| Compound | Symmetry | System | Theory | Mean nearest-neighbor separation [Å] | Distance from oxygen to the closest atom in its first coordination shell [Å] | First-shell O bond distance (max.) [Å] |
|---|---|---|---|---|---|---|
| TaLi5O5 | C2/m | uniaxially strained by +1.5% along [100], zero transverse strain | GGA-PBE | 1.984 | 1.971 | 2.161 |